Computed values

| compound | symmetry | system | theory | remark | formation energy [eV] |
|---|---|---|---|---|---|
| ScTaGe2Te2 | P4mm, #99 | neutral tellurium antisite on the germanium site, pure-element reservoirs, 24-atom supercell | PET-OMat-S (machine-learned potential) | - | 0.70 |
| collapsed tetragonal CaFe2As2 | - | neutral calcium vacancy defect, pure-element reservoirs, 25-atom supercell | GGA-PBE | doubtful: it includes the strain energy of another functional's geometry | 2.56 |
| TeSe5 | P1 | neutral Se interstitial, 30-atom cell, Te-rich | revPBE+D3(BJ) | doubtful: it includes the strain energy of another functional's geometry | 0.22 |
| CuRh2N2Cl2 | R3m, #160 | neutral rhodium antisite on the copper site (3-fold site), pure-element reservoirs, 28-atom supercell | GGA-PBE | doubtful: it includes the strain energy of another functional's geometry | 0.44 |
| B2AsSb | R3m, #160 | neutral antimony vacancy defect, pure-element reservoirs, 28-atom supercell | r²SCAN | doubtful: it includes the strain energy of another functional's geometry | 4.67 |
| TiSi | Cmmm | neutral H interstitial, 32-atom cell, Si-rich | rSCAN | doubtful: it includes the strain energy of another functional's geometry | 0.66 |
| Sn6Ge5Si | P1, #1 | neutral germanium vacancy defect (site 4 of 5), pure-element reservoirs, 24-atom supercell | rev-vdW-DF2 | doubtful: it includes the strain energy of another functional's geometry | 1.98 |
| LiMg14Sn | Amm2, #38 | neutral lithium antisite on the magnesium site (site 7 of 7), pure-element reservoirs, 32-atom supercell | r²SCAN | - | -0.19 |
| HfSi5N8 | I-4 | neutral Li interstitial, 28-atom cell, from the pure elements | MACE-MPA-0 (machine-learned potential) | - | 1.23 |
| SnGe4SiN8 | C2/m, #12 | neutral silicon antisite on the germanium site (6-fold site), pure-element reservoirs, 28-atom supercell | revPBE | doubtful: it includes the strain energy of another functional's geometry | -2.26 |
| MoWS4 | P-6m2 | neutral S vacancy (next to 3 Mo), under +1.6% of biaxial strain in the (0001) plane, 24-atom cell, from the pure elements | rev-vdW-DF2 | - | 3.43 |
| GaN | - | neutral gallium vacancy defect, supercell of 36 atoms, under gallium-rich conditions | PET-OMat-S (machine-learned potential) | - | 7.22 |
| W2Mo2S5Se3 | P3m1, #156 | neutral tungsten vacancy defect (site 1 of 2), pure-element reservoirs, 36-atom supercell | GGA-PBE | doubtful: it includes the strain energy of another functional's geometry | 6.00 |
| rock-salt SnSe | Fm-3m, #225 | neutral hydrogen interstitial, supercell of 32 atoms, under selenium-rich conditions | GGA-PBEsol | doubtful | 1.12 |
| HfZrO4 | Pc | neutral Hf vacancy, 24-atom cell, from the pure elements | SevenNet-l3i5 (machine-learned potential) | - | 15.87 |
| PdInSn | P3m1, #156 | neutral tin antisite on the indium site, pure-element reservoirs, 27-atom supercell | GGA-PBE | - | -0.04 |
| GeS | - | neutral sulfur antisite on the germanium site in a sheet, supercell of 32 atoms, under germanium-rich conditions | GGA-PBEsol | doubtful: it includes the strain energy of another functional's geometry | 2.06 |
| Mg4SeTe3 | P3m1, #156 | neutral magnesium vacancy defect (site 3 of 4), -1% biaxial strain in the (0001) plane of the ordered structure, 32-atom supercell, referenced to the pure elements | LDA | - | 4.73 |
| Ga5AlP6 | Pm | neutral Ga vacancy (site 5 of 5), 24-atom cell, from the pure elements | MACE-MPA-0 (machine-learned potential) | - | 2.83 |
| GaAlO3 | Cm | neutral Ga vacancy (6-fold site), 30-atom cell, from the pure elements | GGA-PBE | - | 8.97 |
| HfTiSi4 | Amm2, #38 | neutral silicon vacancy defect (site 2 of 4), pure-element reservoirs, 30-atom supercell | MACE-MPA-0 (machine-learned potential) | - | 0.97 |
| CdSnO3 | C2/m, #12 | neutral cadmium vacancy defect, pure-element reservoirs, 30-atom supercell | MACE-MPA-0 (machine-learned potential) | - | 4.22 |
| PbSb4Te7 | P-3m1 | neutral Sb-on-Te antisite (site 1 of 4), 36-atom cell, from the pure elements | PET-OMAD-S (machine-learned potential) | doubtful: it includes the strain energy of another functional's geometry | 0.53 |
| C15 HfZn2 | - | neutral hafnium vacancy defect, supercell of 24 atoms, under zinc-rich conditions | r²SCAN | doubtful: it includes the strain energy of another functional's geometry | 0.90 |
| LaPd2Ga3 | P6/mmm | neutral Ga interstitial, 36-atom cell, from the pure elements | RPBE | doubtful: it includes the strain energy of another functional's geometry | 2.17 |
| Ti8C5 | R-3m, #166 | neutral boron interstitial, supercell of 26 atoms, under titanium-rich conditions | r²SCAN | - | -0.55 |
| Ta2NbC3 | P-3m1, #164 | neutral nitrogen interstitial, pure-element reservoirs, 24-atom supercell | r²SCAN | - | 4.01 |
| Ag3In | P-3m1 | neutral Ag-on-In antisite, 36-atom cell, Ag-rich | LDA | doubtful: it includes the strain energy of another functional's geometry | 0.20 |
| paramelaconite (Cu4O3) | - | neutral oxygen vacancy defect (site 1 of 2), supercell of 28 atoms, under copper-rich conditions | SevenNet-0 (machine-learned potential) | - | 0.74 |
| GaAl4As4Sb | R3m, #160 | neutral interstitial gallium, pure-element reservoirs, 40-atom supercell | LDA | doubtful: it includes the strain energy of another functional's geometry | 2.00 |
| BiSb3Te6 | Cm, #8 | neutral tellurium vacancy defect (site 6 of 6), pure-element reservoirs, 30-atom supercell | SevenNet-0+D3(BJ) (machine-learned potential) | - | 1.24 |
| TiVC2 | R-3m, #166 | neutral carbon vacancy defect, pure-element reservoirs, 28-atom supercell | PET-OMAD-S (machine-learned potential) | - | 0.24 |